{"compound": "CoNi3Si8", "space_group": "Cmmm, #65", "system": "+0.75% biaxial strain in the (010) plane", "method": "r2SCAN", "volume [Å³/atom]": 13}
{"compound": "NiPdSi", "space_group": "P4/nmm, #129", "method": "PBEsol", "volume [Å³/atom]": 12}
{"compound": "Ca4SbBr5", "space_group": "C2/m, #12", "method": "r2SCAN", "volume [Å³/atom]": 34}
{"compound": "BaCuPb2", "space_group": "Cmcm, #63", "method": "PET-OMat-S (machine-learned potential)", "volume [Å³/atom]": 31}